DFT results

PBE0-D3(BJ)//ωB97X-D3(BJ) predicts that the reaction RuClBr(g) + e⁻ → RuCl⁺(g) + Br(g) + 2e⁻ (remark: not checked against measurements) has a 0 K thermochemical limit for the reaction of 11.61 eV.
detailed balance with unit sticking on r²SCAN+rVV10//rev-vdW-DF2 predicts that HCN adsorbed on Si-terminated MnP-type RhSi(011) (axes b < a < c) (remark: the same calculation in rev-vdW-DF2 missed its lab check on binding energies) has a common logarithm of the desorption rate coefficient k_des in s⁻¹ at 200 °C of 4.8, a common logarithm of the desorption rate coefficient k_des in s⁻¹ at 300 °C of 6.9 and a common logarithm of the desorption rate coefficient k_des in s⁻¹ at 400 °C of 8.3.
PBEsol ΔSCF on r²SCAN+rVV10 geometries gives a C atom (in C5H13AlO; bonded to 3 H and Al; one of 2 alike) of reacted AlMe2(OiPr) (inserted into a surface Si-O bond) on dried a-SiO2 with strained, exposed Si atoms and 1.4 free OH groups per nm² (at a coverage of 0.69/nm²) (remark: its lab check passed, but had no case like this; one small patch, and a learned potential made the glass; the surface is metastable, as it has a lower form; other products may be lower) a BE(C 1s) relative to E_vac of the surface prior to adsorption (single-line experimental calibration) of 289.06 eV.
r²SCAN-D4/SMD//B3LYP-D4 with 12 explicit outer waters gives the substitution of H2PO2⁻ for H2O in aqueous [Fe(H2O)6]³⁺ to form [Fe(H2PO2)(H2O)5]²⁺ (ligand, in any protonation state: hypophosphite) (remark: the same calculation in ωB97M-V/SMD missed its lab check; the method's mean absolute error on like measurements is 1.9 log units) a log₁₀ K_bind (25 °C) of 3.6.
PBEsol on r²SCAN+rVV10 geometries gives an anatase cell of 8 TiO2 units in which aluminum replaces 2 of the titanium atoms and fluorine replaces 2 of the oxygen atoms (lowest-energy config. found, stress σ = 0, s.g. P2221, ideal anatase axes a ≤ b) (remark: not checked against measurements) a mean O Born charge Z* parallel to a of -2.96 e, a site-averaged b-axis Born effective charge of oxygen of -2.96 e, a mean oxygen Born dynamical charge along c of -2.28 e, a mean F Born charge Z* parallel to a of -1.25 e, a site-averaged b-axis Born effective charge of fluorine of -1.25 e and a mean fluorine Born dynamical charge along c of -1.81 e.
ωB97M-V//PBE0-D3(BJ) predicts that the gas-phase reaction AsF → As + F has a bond strength as the dissociation enthalpy at T = 298 K of 411.3 kJ/mol, a Gibbs free energy change of the reaction at 298 K and 1 bar of 383 kJ/mol, a Gibbs free energy change of the reaction at 500 K and 1 bar of 363 kJ/mol and a Gibbs free energy change of the reaction at 700 K and 1 bar of 342 kJ/mol.
CCSD(T)//PBE0-D3(BJ) predicts that the gas-phase reaction SnEt4 + H2O → SnEt3(OH) + C2H6 (remark: not checked against measurements) has a reaction enthalpy at 298 K of -50.7 kJ/mol.
r²SCAN+rVV10 predicts that a single Cu adatom on one layer of pseudomorphic Ag on W(110) (remark: the clean slab's structure differs between functionals; the added element's arrangement is assumed) has a shortest distance to an Ag atom at the most stable adsorption site of 2.50 Å, an adatom z coordinate at its ground-state site, with the clean surface's topmost atom at z = 0 of 1.76 Å, a Bader charge q in the most favorable site of 0.04 e and a size of the adatom's Hirshfeld spin moment at its lowest-energy binding site of 0.00 μB.
r²SCAN + Landauer transport gives the bcc W(110)/CsCl-type NiAl(110) interface (written bottom/top, 6:4 surface unit cells matched, mismatch strain up to 2.2%, each crystal twisted by 16° from the previous one (close-packed rows)) (remark: this method missed its lab check on sharp joins of pure metals; an idealized interface) a RA of 2.55 fΩ m², a mean electron reflection probability for incidence from the lower W of 65.2 %, an average reflection probability of electrons arriving from the overlying NiAl of 74.1 % and an areal Landauer conductance of 0.2729 ×10¹⁵ S/m².
LAK on r²SCAN geometries predicts that an O atom (bonded to 1 In and 3 Zn; 2.59 Å from the defect) at interstitial H (charge +1; as a hydroxyl; nearest metals Zn at 2.5 Å, Zn at 2.6 Å, In at 2.6 Å, In at 2.6 Å and Zn at 2.8 Å) in amorphous In-Zn-O with In:Zn = 1:2 (remark: such values missed their lab check; a learned potential made the glass) has a ¹⁷O quadrupolar coupling constant C_Q of 2.10 MHz.
optB88-vdW//rev-vdW-DF2 gives CpH adsorbed on Sc/Si-terminated ScSi(010) (axes c < a < b) (remark: the same calculation in rev-vdW-DF2 missed its lab check) an adsorption energy E_ads (negative = bound) of -1.49 eV and a formation energy ΔE_f with respect to gaseous CH4 and H2 of 4.49 eV.
PBEsol on HSE06 geometries gives an interstitial Y atom (Y_{i}) in diamond cubic Si (charge +1, spin 1, about C3v symmetry, nucleus: Y with 10 Si at 2.56 to 2.87 Å, part of the defect and with the most spin) (remark: hardly checked against measurements for such a metal; the ground state is unsure; the orbital term is left out, and may be large; the isotropic part lacks core polarization) an isotropic HFCC of ⁸⁹Y of 0.10 MHz and an Y-89 axial HFCC b (A∥ = a_iso + 2b) of 0.52 MHz.